Computed values

Mn(SO4)F in C2/c by r2SCAN+U -> density ρ 3.40 g/cm3
LiAlTe2 (lithium aluminum telluride) in Pna21, (110) face by r²SCAN -> specific surface energy 0.38 J/m2
YBiS3 in C2, no spin by r2SCAN+rVV10 -> density ρ 5.60 g/cm3, cohesive energy Ec 4.59 eV atom⁻¹
Ca3YAlTi3O12 in P1 by B3LYP -> magnetic moment per atom 0.00 μ_B/atom
CuZnV2O6 in C2 by r2SCAN+U -> density ρ 5.05 g/cm3, energy relative to competing phases 37 meV per atom
(10-13)-oriented MgVMo3N6 surface in P-31m by r²SCAN -> work function φ 4.11 eV
LiWN2 in P63/mmc by r²SCAN (remark: the magnetic order is undecided) -> magnetic moment per atom 0.13 μ_B/atom
CoTa2O7 in C222 by r2SCAN+U+rVV10 -> magnetic moment per atom 0.00 μ_B/atom
Mn4IrSi3N8 in P-4 by r²SCAN -> highest magnetic moment on any atom 3.73 μB, magnetization 0.07 T, absolute spin polarisation at the Fermi level 92 %, energy gain of the FM state over the most stable alternative spin configuration -137.8 meV per magnetic atom
In5Ge3 in P-3m1 by r²SCAN -> atomic volume 26.1 Å3/atom
Y2PtO5 in P42/m by r²SCAN -> density ρ 6.95 g/cm3, energy relative to competing phases 109 meV per atom, cohesive energy Ec 6.16 eV atom⁻¹
LaAgMgSe3 in P63/mmc by r2SCAN+rVV10 -> atomic volume 25.3 Å3/atom
Sr2NiGa5Si in Pmmn by r²SCAN -> enthalpy of formation -0.50 eV atom⁻¹
Cu12Fe17OsO40 in C2/m by r²SCAN -> calculated minimum direct band gap 0.46 eV
GaHf2O4 in P1 by r²SCAN -> enthalpy of formation -3.16 eV atom⁻¹
(10-11)-oriented epsilon-diiron nitride surface by r²SCAN -> specific surface energy 1.37 J/m2
Al2ZrS5 in C2/m by r2SCAN+rVV10 -> density ρ 3.14 g/cm3, energy relative to competing phases 34 meV per atom, cohesive energy Ec 5.03 eV atom⁻¹
HgGeMoBr6 in P-1 by r2SCAN+rVV10 -> enthalpy of formation -0.61 eV atom⁻¹
K8Os3Nb5O24 in I4/mmm by r²SCAN -> stabilisation energy of the lowest-energy order found (collinear or non-collinear) with respect to the candidate's own magnetic order 27.3 meV per magnetic atom, frozen-geometry noncollinear (NCL) energy gain 21.2 meV per magnetic atom, ∠(Si, Sj) for the closest spins that are neither parallel nor antiparallel 135 °, energy gain of noncollinear order over the lowest collinear state 20.7 meV per magnetic atom, energy gain of noncoplanar order over the lowest coplanar or collinear state 0.0 meV per magnetic atom, stabilisation of the most favourable collinear or non-collinear magnetic structure with respect to FM 190 meV per magnetic atom
Ti5Mn4 in I4/mmm by GGA-PBEsol -> enthalpy of formation -0.21 eV atom⁻¹
CrWF6 in R32 by r2SCAN+U -> magnetic moment per atom 0.00 μ_B/atom
CdTh5Se4 in C2/m by r2SCAN+rVV10 -> atomic volume 27.1 Å3/atom
LaAl4Si3 in P-6m2 by r²SCAN -> enthalpy of formation -0.09 eV atom⁻¹
InGe in P-1 by r²SCAN -> atomic volume 25.3 Å3/atom